First-principles data

Calculations on LiMoOsAl (F-43m) with HSE06 yield a density of states within about 0.2 eV of the Fermi level of 0.055 states/eV per atom.
With PBEsol, we obtain for Be2Cu (Fd-3m) a density of states within about 0.2 eV of the Fermi level of 0.151 states/eV per atom, a Drude plasma energy (mean over directions) of 5.728 eV and a resistivity times mean free path, ρλ (mean over directions) of 13.39 10⁻¹⁶ Ω m².
Calculations on TaNbMoSi6 (P2) with BEEF-vdW yield a volume of 14.3 Å³ per atom.
Calculations on RbScTe2 (P6_3/mmc) with LDA yield a formation energy of -1.27 eV per atom.
Calculations on CaAg2O4 (I4_1/a) with r2SCAN+D3(BJ) yield a volume of 12.5 Å³ per atom.
With HSE06, we obtain for Ag2CuSbSe4 (I-4) a mean electron effective mass of 0.08 electron masses.
With vdW-DF3-opt2, we obtain for CsRbPb2STe2 (Cm) a volume of 41.5 Å³ per atom.
With PBEsol, we obtain for HfTi3CN (Amm2) a formation energy of -1.06 eV per atom.
With r²SCAN, we obtain for TaNi (P4/nmm) a lowest optical phonon at the zone centre (negative if imaginary) of 142.2 cm⁻¹.
With LDA, we obtain for Ti5Zn (P4/mmm) a density of states within about 0.2 eV of the Fermi level of 1.487 states/eV per atom.
With OFR2, we obtain for Ti2AlC MAX phase (P6_3/mmc) a calculated band gap of 0.00 eV. In experiments on it, the band gap is 0 eV (MAX phase, a metal, no gap).
Calculations on TiSiC2 (Cm) with CAM-B3LYP yield a calculated band gap of 4.93 eV.
With r²SCAN, we obtain for PdAgNiSn2 (P3m1) a formation energy of -0.18 eV per atom.
Calculations on Zr3PtAl3Si2 (P-62m) with PET-OMat-S (machine-learned potential) yield a formation energy of -0.81 eV per atom.
Calculations on MoW2Mn6Pt3 (C2/m) with MACE-MPA-0 (machine-learned potential) yield a bulk modulus of 179 GPa.
With PBEsol, we obtain for Ba2NiAgAs2 (P-6m2) a volume of 25.1 Å³ per atom.